Simulation summary

Task: estimate the r2SCAN result for the (001) surface of Sr2CoO4 (space group I4/mmm) (ending in O over Sr).
Answer: mean in-plane tensile surface stress 1.4 N/m

Q: What does r2SCAN give for the (101) facet of BaLa$_2$Ta$_2$N$_6$ (space group I4/mmm) (top layer a half-occupied layer of Ba, then N)?
A: The mean in-plane tensile surface stress is 1.9 N/m.

Task: estimate the r2SCAN result for the (001) surface of CaInAlS4 (space group Cmcm) (ending in half a plane of Ca over S).
Answer: mean in-plane tensile surface stress 1.2 N/m

Q: What does r2SCAN+U give for the (100) surface plane of Sr2GaWO6 (space group P21/c, No. 14) (terminated by a half layer of Ga, with O beneath)?
A: The mean in-plane tensile surface stress is 0.1 N/m.

Q: What does r2SCAN give for the (100) facet of Zr$_3$AsN (space group Cmcm) (top layer Zr$_3$AsN, then Zr$_3$AsN)?
A: The mean in-plane tensile surface stress is 1.4 N/m.

Q: What does r2SCAN give for the (021) facet of YNiGa$_2$ (space group Cmcm) (top layer Y, then Ga)?
A: The mean in-plane tensile surface stress is 2.3 N/m.

Task: estimate the r2SCAN result for the (1110) facet of Zn$_4$BeS$_5$ (space group I$\bar{4}$m2) (top layer Zn$_4$BeS$_5$, then Zn$_4$BeS$_5$).
Answer: mean in-plane tensile surface stress 0.3 N/m

Q: What does r2SCAN give for the (010) surface of SmCoSi2 (space group Cmcm) (ending in Si over Sm)?
A: The mean in-plane tensile surface stress is -2.0 N/m.

Q: What does r2SCAN+U give for the (010) facet of K$_{17}$Fe$_5$O$_{16}$ (space group Cm) (top layer K, then K and O)?
A: The mean in-plane tensile surface stress is 0.5 N/m.

Task: estimate the r2SCAN result for the (001) facet of Ba$_7$Ge$_6$ (space group Pnma) (top layer 6 Ba, then Ge, Ge and BaGe$_2$).
Answer: mean in-plane tensile surface stress 0.7 N/m

Task: estimate the r2SCAN result for the (100) facet of MnCoAl$_2$ (space group P4/mmm) (top layer a half-occupied layer of Al, then MnCo).
Answer: mean in-plane tensile surface stress 1.8 N/m

Q: What does r2SCAN give for the (101) facet of Cr$_5$B$_3$ (space group I4/mcm) (top layer a half-occupied layer of B, then Cr, B and Cr)?
A: The mean in-plane tensile surface stress is 2.7 N/m.